We ran DD-r²SCANH with spin-orbit coupling on KPbO(BO3) in Pnma and found that its DD-r²SCANH E_g(min. direct) − E_g(fundamental) is 0.00 eV.
When SnAs2S in Pmn2_1 is calculated with DD-r²SCANH with spin-orbit coupling, the DD-r²SCANH E_g(min. direct) − E_g(fundamental) is 0.16 eV.
When GaHfTaO6 in P312 is calculated with DD-r²SCANH with spin-orbit coupling, the DD-r²SCANH E_g(min. direct) − E_g(fundamental) is 0.28 eV.
When BaSr2Cl6 in Immm is calculated with DD-r²SCANH with spin-orbit coupling, the DD-r²SCANH E_g(min. direct) − E_g(fundamental) is 0.07 eV.